{"compound": "ZrVPd2Si4", "space_group": "Pmmm", "method": "PET-OMAD-S (machine-learned potential)", "softest optical mode frequency at q = 0 (negative if unstable) [1/cm]": 34.41}
{"compound": "Pt2NiCu3", "space_group": "C2/m", "method": "GGA-PBEsol", "softest optical mode frequency at q = 0 (negative if unstable) [1/cm]": 90.97}
{"compound": "Ag4CuIn intermetallic", "space_group": "F-43m, no. 216", "method": "MACE-MPA-0 (machine-learned potential)", "softest optical mode frequency at q = 0 (negative if unstable) [1/cm]": -59.35}
{"compound": "Cd3SeTe2", "space_group": "I-4m2", "system": "on the lattice of Hg3SeTe2", "method": "LDA", "softest optical mode frequency at q = 0 (negative if unstable) [1/cm]": 20.94}
{"compound": "C18H10Se2", "space_group": "P21/c, no. 14", "method": "rVV10", "softest optical mode frequency at q = 0 (negative if unstable) [1/cm]": 45.04}
{"compound": "C2H10N2O5", "space_group": "P21212, no. 18", "system": "pressurized to 2 GPa", "method": "rVV10", "softest optical mode frequency at q = 0 (negative if unstable) [1/cm]": 68.46}
{"compound": "Ga2CuPt2MnTi2", "space_group": "P-4m2, no. 115", "method": "GGA-PBEsol", "softest optical mode frequency at q = 0 (negative if unstable) [1/cm]": 78.82}
{"compound": "W2Co3Ni3 intermetallic", "space_group": "R32, no. 155", "method": "MACE-MPA-0 (machine-learned potential)", "softest optical mode frequency at q = 0 (negative if unstable) [1/cm]": 70.80}
{"compound": "RuPt intermetallic", "space_group": "P4/mmm, no. 123", "method": "r²SCAN", "softest optical mode frequency at q = 0 (negative if unstable) [1/cm]": 154.8}
{"compound": "MgCaPH", "space_group": "R-3m, no. 166", "method": "MACE-MPA-0+D3(BJ) (machine-learned potential)", "softest optical mode frequency at q = 0 (negative if unstable) [1/cm]": 126.9}
{"compound": "zinc mercury sulfide ZnHg2S3", "space_group": "Cc, no. 9", "method": "Stillinger-Weber (force field)", "softest optical mode frequency at q = 0 (negative if unstable) [1/cm]": 58.12}
{"compound": "Ni8Sb2P", "space_group": "C2/m", "method": "PET-OMat-S (machine-learned potential)", "softest optical mode frequency at q = 0 (negative if unstable) [1/cm]": 65.34}